## BeHg2Te3 (Cmc2_1), anion: Te
r²SCAN+rVV10 results
hydrolysis energy (forming H2Te): -1.72 eV per H₂O